Calculated properties

| Compound | System | Theory | Remark | Quadrupole coupling C_Q of ⁶⁷Zn [MHz] | Field-gradient asymmetry η |
|---|---|---|---|---|---|
| a-InGaZnO4 obtained at a quenching rate of 270 K ps⁻¹ | Zn atom (bonded to 4 O; to 5 O without the defect; 2.58 Å from the defect) at interstitial H (charge -1; as a hydroxyl; nearest metals Zn at 2.5 Å, Ga at 2.6 Å, Zn at 2.6 Å, Ga at 2.8 Å and In at 2.8 Å) | r2SCAN | such values missed their lab check; a learned potential made the glass; it may ionize in a larger cell; metals trap two of the electrons, and in HSE06 such forms are almost never as stable as charge +1 | 19.6 | 0.24 |